[rev-vdW-DF2] Sr2Zn2In2GaSn3 (C2, #5) (remark: doubtful: it includes the strain energy of another functional's geometry): formation enthalpy = -0.34 eV/atom
[GGA-PBEsol] HfV2N (P4/nmm, #129): formation enthalpy = -0.95 eV/atom
[MACE-MPA-0 (machine-learned potential)] PbCdSn2Se4 (P2/m, #10): formation enthalpy = -0.47 eV/atom
[MACE-MPA-0 (machine-learned potential)] Sr2Ir2ZnCd3 (Pm): formation enthalpy = -0.16 eV/atom